## amorphous Nb2O5 network, reaction Nb-O + HF → Nb-F + H-O of one molecule with one Nb-O bond, one representative bond, d(Nb–O) = 1.9 Å, forming ∠Nb–O–Nb = 106° and 131°, attacked Nb bound to 6 O, leaving O to 3 Nb
r2SCAN on r2SCAN+rVV10 geometries results
remark: the same calculation in r2SCAN+rVV10 missed its lab check on reaction energies; a learned potential made the glass; the search is unsure in glasses with a metal; the attacked bond doesn't fully break
energy change on reaction, starting from the free gas and the gas-free glass (negative when favoured): 0.11 eV

## gas-phase protolysis SiH(N(CH3)2)(OCH3)2 + CH3OH → Si(N(CH3)2)(OCH3)3 + H2
r2SCAN-D4//ωB97X-D3(BJ) results
enthalpy of reaction at 298 K: -115.9 kJ mol⁻¹

## ZB InP, Ni in an interstitial position, charge state +1, 1 unpaired electron, free-carrier scattering neglected, defect concentration 1 × 10²⁰ cm⁻³
HSE06 (partly with r2SCAN force constants) + T-matrix and Boltzmann transport results
remark: the same calculation in r2SCAN missed its lab check on dopants that give free carriers; the defect's scattering is probably a little low; leaves out scattering by the defect's spin or reorientation; from a small supercell, whose images affect the defect strongly
lattice thermal conductivity κL at 200 K: 36.9 W/mK
lattice thermal conductivity κL at 400 K: 20.9 W/mK
lattice thermal conductivity κL at 600 K: 14.8 W/mK

## fluorinated (-111)-oriented slab of monoclinic ZrO2 with 18.0 × 10¹⁴ fluorine atoms per cm², reaction Zr(PEt3)* + PEt3(g) → Zr(PEt3)2* at a top Zr atom (originally bonded to 6 F; already out on the surface, 6.4 Å from its lattice site), rebuilt surface geometry, in-plane cell area 1.33 nm²
rev-vdW-DF2//r2SCAN+rVV10 results
remark: not checked against measurements; a state may be metastable; crowded by its periodic images; the surface has many rebuilt forms, and lower ones may exist; the surface is metastable, as it has a lower form
ΔE of ligand uptake: -1.44 eV

## Al2O3/GaN(0001) stack, O atom (bonded to 3 Al at 1.84 to 1.95 Å; 2.7 Å from the defect's centre; 3.2 Å into the amorphous Al2O3 from the interface at the Ga face (0001) of GaN) at an O vacancy (charge +2; 1.1 Å into the amorphous Al2O3 from the interface at the Ga face (0001) of GaN) in a stack
HSE06 results
remark: one small model of the interface; the glass has partly ordered; includes a wider rearrangement of the stack
ground-state intrinsic atomic orbital charge q_IAO of O: -0.88 e

## slab of hexagonal wurtzite Al0.86Sc0.14N(0001) in contact on both sides with the (0001) surface of short-circuited titanium electrodes, film thickness 8 cation layers, ordered zigzag chains of the minor cation, hcp Ti constrained to the film's in-plane lattice, one domain
r2SCAN+rVV10 results
remark: not checked against measurements
average out-of-plane polar cation–anion displacement in the bulk: 0.56 angstrom

## Ge dangling bond back-bonded to three Ge atoms near the GeO2/Ge(001) interface, 1.5 Å into the Ge from interface 2, total charge 0, reaction: Ge-H + H2O → Ge-OH + H2
RPBE + transition-state theory with a kT/h prefactor results
remark: one path at one site in one model; not checked against measurements
log10 of the ZPE-corrected forward rate constant in s⁻¹ at 125 °C: -6.1
log10 of the ZPE-corrected forward rate constant in s⁻¹ at 400 °C: 1.9

## bare θ-TaN(0001), ending in Ta, O atom (in CH3O; bonded to C, and to 3 Ta of the surface) of reacted MeOH (split into CH3O (on Ta) and H (on Ta)), coverage 1.12 per nm²
RPBE ΔSCF on r2SCAN+rVV10 geometries results
remark: not checked against measurements; the surface is metastable, as it has a lower form; other products may be lower
core-level O 1s binding-energy shift (relative to O bonded to H and C in gaseous MeOH, after adding the adsorbate-free surface's work function): -1.47 eV

## MoSi2 [I4/mmm], cleavage fracture on a (001) plane decorated with N_Si substitutional defects, C11b, N areal density 2.44 atoms/nm², i.e. 1 per 4 primitive cells of the cleavage plane, no net charge, cleavage between layers separated by 1.33 Å, symmetric Si termination
PBEsol on rescaled r2SCAN geometries results
remark: not checked against measurements
change in unrelaxed cleavage energy per N atom with respect to the pristine crystal: -2.48 eV
peak cohesive stress in unrelaxed cleavage, approximated by the stress at r2SCAN's peak-stress opening: 30.3 GPa
relative change in maximum cleavage stress with respect to the pristine crystal, estimated at the separation where the r²SCAN traction peaks: -15.5 %

## the reaction CH2C(O)CCHC* → CHC(O)CCHC* + H* on Ir(100)
RPBE//rev-vdW-DF2 results
ETS − EIS, with the adsorbed reactant as initial state: 0.24 eV

## bare Al(111), I atom (bonded to Si, and to Al of the surface; one of 2 alike) of intact adsorbed SiH2I2, coverage 0.91 per nm²
r2SCAN on r2SCAN+rVV10 geometries results
ground-state Bader charge of I: -0.62 e
Bader charge on I in the core-hole state, including the charge of the hole: -0.07 e
core-hole-induced increase in the adsorbate's Bader electron count (overestimates CT): 0.49

## In3AlAs4 [P-43m], Re substitutional on In, ordered alloy
r2SCAN+rVV10 with HSE06 band edges results
remark: such peaks were too low in GaN
peak emission energy Eem for hole capture at charge 0 (if radiative): 0.51 eV

## fourth transition state in the aqueous cleavage of the B-N bond of B(NH2)2-NHB(NH2)2 (a cluster model of boron nitride) by water, 3 further explicit waters, in pure water, associative path; at this point: B-N breaks
B3LYP-D4/C-PCM results
B-N bond distance (bond to the leaving group): 2.084 angstrom
modulus of the imaginary frequency ωi: 249 cm-1

## slab of hexagonal wurtzite Al0.67Sc0.33N(0001) in contact on both sides with the (0001) surface of short-circuited ruthenium electrodes, 8 cation planes thick, ordered alloy with zigzag chains of the rarer cation, hcp Ru strained to fit the film, abrupt single-domain model, with 2/3 N added for each outermost cation at its top interface, polarized toward the top interface
r2SCAN+rVV10 results
remark: the same calculation in HSE06 missed its lab check
Φn (P pointing away from the interface): 1.43 eV
electron barrier height for polarization directed toward the interface: 2.10 eV
EF − EV at the interface that the polarisation points away from: 1.90 eV
hole Schottky barrier height with polarization pointing toward the interface: 1.23 eV

## clean Mo(110) surface, C atom (in C6H18HfN3; bonded to 3 H and N; C-N 1.45 Å) of the adsorbed product of the step Hf(NMe2)4 → Hf(NMe2)3* + NMe2*, at a coverage of 0.89/nm²
r2SCAN ΔSCF on r2SCAN+rVV10 geometries results
remark: not checked against measurements; the product may have lower forms; the hole is probably overscreened in this small cell; a charge-transfer final state, so the main line may lie higher
core-level C 1s binding-energy shift (relative to C bonded to 3 H and N in gaseous Hf(NMe2)4, a mean over 8 such atoms, after adding the adsorbate-free surface's work function): -0.39 eV
final-state (screening) part of the C 1s shift (relative to C bonded to 3 H and N in gaseous Hf(NMe2)4, a mean over 8 such atoms, after adding the adsorbate-free surface's work function): -1.71 eV

## 3C-GaP, K in an interstitial position
HSE06 results
r_min(K–Ga), charge state q = +1: 2.60 angstrom

## GaAlSb2 [P-4m2], Mg on Ga's site, an ordered alloy
DD-RSH-CAM + a hydrogenic model with r2SCAN's band mass results
remark: spin-orbit coupling matters here, and is left out; this method missed its lab check
(-1/0) acceptor level above the valence band: 0.02 eV
(-1/0) acceptor level below the conduction band: 1.14 eV

## Ir diffusion along the (10-12)[1-210] symmetric tilt grain boundary in hcp Ru
r2SCAN results
remark: this method missed its lab check
migration energy of the Ir–vacancy pair on Ru sites along [1-210]: 2.33 eV
migration energy of the Ir–vacancy pair on Ru sites along [10-1-1]: 2.77 eV

## F⁻-induced Si–N bond scission in SiF3-NHSiF3 (a cluster representing silicon nitride) in water, with 3 extra explicit water molecules and 1 M etchant, via an associative route
B3LYP-D4/C-PCM results
remark: this method missed its lab check; ωB97M-V's Si-N barriers are far below those from measured etch rates
ΔG(lower → upper point) at T = 25 °C using the barrier-determining pair from ωB97M-V: 50.1 kJ mol⁻¹

## Cu substituting for Ti at the Σ13 (510)[001] symmetric tilt grain boundary in rock-salt TiN, one solute atom per 0.91 nm²
r2SCAN results
remark: not checked against measurements; the solute relaxes over 1 Å off that site
E_seg at the most stable segregation site, relative to a substitutional site in bulk TiN (negative if bound): -0.78 eV

## amorphous Ga-Zn oxide (Ga:Zn = 5:1), O atom (bonded to 2 Ga and 1 Zn; 3.55 Å from the defect) at an O vacancy holding two H (charge +2; as one H on metal and a hydroxyl; the missing O was bonded to 3 Ga; nearest metals Ga at 1.9 Å, Ga at 2.0 Å, Ga at 2.1 Å, Zn at 3.0 Å and Ga at 3.1 Å)
LAK on r2SCAN geometries results
remark: such values missed their lab check; a learned potential made the glass; the sign means little, as η is near 1
C_Q(¹⁷O): 4.31 MHz

## Ba-doped polar orthorhombic Hf0.5Zr0.5O2 (Pca2₁) with Ba on 3.12% of cation sites and charge-compensating vacancies on 1.56% of O sites, (111) thin film, in-plane biaxial strain +1%, one Zr16Hf15BaO63 quasirandom supercell, homogeneous ferroelectric switching along the Pbcm path in which O²⁻ penetrates the cation planes
HSE06 on r2SCAN+rVV10 geometries results
remark: not checked against measurements
energy barrier for polarization reversal: 176.1 meV per formula unit

## diamond (C), pair made of a substitutional B dopant and a substitutional Be dopant, charge 0, spin 1/2, about Cs symmetry, nucleus: C with 4 C at 1.53 to 1.55 Å, 2.41 Å from the atom with the most spin, mean of 2 alike
HSE06 results
remark: probably depends on the cell's size
¹³C Fermi contact term a: 11.6 MHz
dipolar part of the ¹³C hyperfine interaction, (A∥ − A_iso)/2: 4.82 MHz
spin-up minus spin-down electron count in the atom's Voronoi cell: 0.032 electrons
s-orbital spin population in the atom's PAW sphere: 0.002 electrons
spin-up minus spin-down p occupation in the atom's PAW sphere: 0.024 electrons

## Se-site-doped ZnSe (F-43m) with 6.9×10²⁰ P atoms per cm³ (3.12% of that sublattice), regularly spaced neutral dopants, constrained to the pristine r2SCAN cell, no SO coupling
TASK on r2SCAN geometries results
remark: not checked against measurements
ratio of doped to pristine band group velocity at the Fermi level, with supercell folding corrected for: 0.97
Fermi-surface spectral weight of the unfolded band: 76 %
P-projected weight of the band at EF: 12 %
percentage contribution of the replaced atom to the undoped band at the Fermi level: 2.4 %